| Crystal | System | Functional | Remark | Result |
|---|---|---|---|---|
| amorphous InGaZnO4 (cooled at 270 K/ps) | O atom (of a hydroxyl; neighbours Zn at 2.01 Å (which has 5 O), In at 2.14 Å (5 O); H at 0.979 Å; 0.98 Å from the defect) at an O vacancy holding two H (charge +2; as one H on metal and a hydroxyl; the missing O was bonded to 2 In and 1 Ga; nearest metals Ga at 1.8 Å, In at 2.4 Å, Zn at 2.9 Å, In at 3.0 Å and In at 3.7 Å) | LAK ΔSCF on r2SCAN geometries | a learned potential made the glass; without the cell's charged background, about 0.2 eV higher per unit of positive charge | O 1s core-level shift (CLS) from the mean O binding energy in the pristine film 1.35 eV |
| CH3-terminated amorphous SiO2 (4.1 Si-CH3 nm⁻²) | O atom (in a molecule with no bond to the surface; bonded to H and S; donating an H bond to O) of intact adsorbed MeSO3H, coverage 0.69 per nm² | PBEsol ΔSCF on r2SCAN+rVV10 geometries | not checked against measurements; one small patch, and a learned potential made the glass | core-level O 1s binding-energy shift (relative to O bonded to H and S in gaseous MeSO3H) -2.07 eV |